{"compound": "Y2Co7", "space_group": "R-3m", "system": "(0001) surface, ending in half a plane of Co over Y", "method": "r²SCAN", "half the trace of the surface stress tensor (tensile positive) [N/m]": 4.2}